{"formula": "amorphous InGaZnO_x (In/Ga/Zn molar ratio 2/1/3)", "case": "Zn atom (bonded to 4 O; 3.03 Å from the defect) at interstitial H (charge +1; as a hydroxyl; nearest metals In at 2.5 Å, In at 2.6 Å, Ga at 2.6 Å, Zn at 2.7 Å and In at 2.7 Å)", "xc": "r2SCAN", "remark": "not checked against measurements; a learned potential made the glass; without the cell's charged background, about 0.2 eV higher per unit of positive charge; with the core hole its sign may differ", "initial-state Zn 1s binding-energy shift (relative to its element's mean in the defect-free film) [eV]": 0.30, "initial-state Zn 1s binding-energy shift (relative to the same atom without the defect) [eV]": 0.03}
{"formula": "amorphous In-Zn oxide (In:Zn = 1:3)", "case": "nearest metal to an H on metal at an O vacancy holding one H (charge -1; with two electrons trapped on metals)", "xc": "LAK ΔSCF on r2SCAN geometries", "remark": "not checked against measurements; a learned potential made the glass; most sites may ionize in a larger cell; some sites aren't minima in HSE06; some sites include a lasting rearrangement of the glass; most sites are probably less stable than at charge +1", "scatter (1σ) of the core-level Zn 2p binding-energy shift (over 23 sites where that is Zn) [eV]": 0.23}
{"formula": "clean Ti(0001)", "case": "C atom (in C5HF4O2; bonded to H and 2 C, and to 2 Ti of the surface) of reacted hexafluoroacetylacetone (enol) (split into C5HF4O2 (on Ti), 2 × F (on Ti) and H (on Ti)), at a coverage of 0.84/nm²", "xc": "PBEsol ΔSCF on r2SCAN+rVV10 geometries", "remark": "not checked against measurements; other products may be lower", "core-level C 1s binding-energy shift (relative to C bonded to H and 2 C in gaseous Hhfac, after adding the adsorbate-free surface's work function) [eV]": -2.53}
{"formula": "rutile titanium dioxide", "sg": "P4_2/mnm", "case": "rhodium replacing titanium (Rh_Ti), charge +1, spin 1, about Cs symmetry, nucleus: O with 1 Rh at 1.82 Å and 2 Ti at 2.15 to 2.16 Å, 1.82 Å from the atom with the most spin", "xc": "r2SCAN on HSE06 geometries", "remark": "in a test radical the isotropic part was over 25% off the all-electron value", "isotropic ¹⁷O hyperfine coupling a [MHz]": -22.1, "axial ¹⁷O hyperfine coupling b (A∥ = a + 2b) [MHz]": -16.9}